DFT results

crystal  case  functional  remark  overall reaction energy per atom removed [eV]
pristine bixbyite Y2O3(111) surface  reaction Y* + 3 HCl(g) + en(g) → Y vacancy holding 3 H + YCl3(en)(g) (en = ethylenediamine) at a top Y atom (originally bonded to 5 O), 1.94 nm^2 surface supercell  rev-vdW-DF2//r2SCAN+rVV10  not checked against measurements  -2.38